Simulation summary

beta-BeO | PET-OMAD-S (machine-learned potential) | K0 199 GPa; vs measured: BeO (bromellite, P63mc): bulk modulus = 210 GPa
Li2TiI6 (space group R-3), in the unit cell of Li2HfI6 | DFT (LDA) | lowest zone-center optical phonon frequency (negative if imaginary) 46.24 1/cm
MgYRh4 (space group F-43m) | DFT-r2SCAN | resistivity ρ at 300 K 30 μΩ-cm
In3AlBi4 (space group R3m) | optB88-vdW | mean density of states in a window of roughly ±0.2 eV centred on EF 0.095 states/eV per atom
K2Li2TiTe4 (space group C222) | r2SCAN+D3(BJ)+SOC | E_form -1.1 eV/atom
CaZrPt2Sn (space group I-4m2) | PET-OMat-S (machine-learned potential) (remark: without LO-TO splitting) | maximum zone-center phonon frequency (no LO-TO splitting) 197 1/cm
Sr3AuN (space group Pm-3m) | DFT-HSE06 (remark: without LO-TO splitting) | maximum zone-center phonon frequency (no LO-TO splitting) 235 1/cm
Cs2Zn2SnTe4 (space group C2/m) | DFT-HSE06 | E_form -0.8 eV/atom
Te4AsP3Cl4 (space group P3m1) | HSE06+D3 | calculated energy gap 1.6 eV
chalcopyrite MgSiP2 (space group I-42d), uniaxial [110] strain of +2%, laterally clamped | AM05 | strain-induced change in total energy 3.166 meV/atom | uniaxial stress σ (positive in tension) 2.360 GPa
Ti6GaSi (space group P-6m2) | DFT-PBEsol | cell volume per atom 15 Å^3/atom
CaMgIn2 (space group Fm-3m) | TPSS | E_form -0.3 eV/atom
NiSi2 (space group Fm-3m) | DFT-r2SCAN | length of lattice vector a 5.384 Å | density ρ 4.889 g/cm³ | avg. NN distance rNN 2.331 Å | shortest Ni–neighbor distance in the first coordination shell 2.331 Å | distance from nickel to the furthest atom in its first coordination sphere 2.331 Å; vs measured: a = 5.395 Å (fluorite), density = 4.83 g/cm³
Sn2GeSi9 (space group P3m1), -1.2% uniaxial strain along [0001] | SevenNet-l3i5 (machine-learned potential) | strain-induced change in total energy 1.053 meV/atom | uniaxial stress σ (positive in tension) -1.222 GPa
CuZn2Ge (space group P6_3/mmc) | DFT (LDA) | mean density of states in a window of roughly ±0.2 eV centred on EF 0.304 states/eV per atom
NiO2 (space group P6_3mc), +1.5% isotropic strain within the (0001) plane | HSE06+D3 (remark: without LO-TO splitting) | maximum zone-center phonon frequency (no LO-TO splitting) 700 1/cm
epsilon-TiO | MS2 | mean density of states in a window of roughly ±0.2 eV centred on EF 0.107 states/eV per atom
CsNa2RhCl6 (space group R-3), at a pressure of 4 GPa | DFT-PBEsol | lowest zone-center optical phonon frequency (negative if imaginary) 54.81 1/cm | mean high-frequency relative permittivity 3.356 | n_avg (long-wavelength limit, mean over directions) 1.832 | birefringence n∥ − n⊥ relative to the optic axis -0.070
Al5P2As2Bi (space group R3m) | r2SCAN+D3(BJ)-ATM | E_form -0.5 eV/atom
GaSc4N5 (space group Imm2) | AM05 | orientationally averaged effective hole mass (harmonic average) 2.445 m_e
CaTiCu2 (space group P4/mmm) | PBEsol+SOC | net magnetization 0.1 μB/atom
KNbTe2 (space group P-6m2) | WC+SOC (remark: doubtful) | electron effective mass m* 0.66 m_e
TiRhNiAl (space group F-43m) | BEEF-vdW | E_form -0.8 eV/atom
Cd4MnSe2Te3 (space group Imm2) | DFT-PBEsol (remark: not the ground state) | θD from the mean sound velocity 166.9 K